DFT results

| crystal | case | theory | remark | O K-edge XANES peak height (absolute cross section, peak 1 of 3) [Mb] | X-ray absorption cross-section σ at the 2nd of 3 O K-edge peaks [Mb] | maximum cross-section of the 3rd of 3 peaks in the O K-edge absorption spectrum [Mb] |
|---|---|---|---|---|---|---|
| amorphous InGaZnO4 (cooled at 3 K/ps) | O atom (neighbours Ga at 1.91 Å (which has 5 O), In at 2.09 Å (6 O), Zn at 2.09 Å (5 O), In at 2.29 Å (6 O)), defect-free, quenched sample 5, 1 eV broadening, energy scale calibrated to ZnO's measured peak | r²SCAN with half a core hole | not checked against measurements; a learned potential made the glass | 1.04 | 1.06 | 0.95 |